First-principles data

Compound & Space group & System & Functional & Shortest B–As bond length, q = 0 [Å] & B displacement from the ideal lattice site, charge state 0 [Å] \\
\hline
zinc-blende AlAs & F-43m & B on Al's site & HSE & 2.19 & 0.02 \\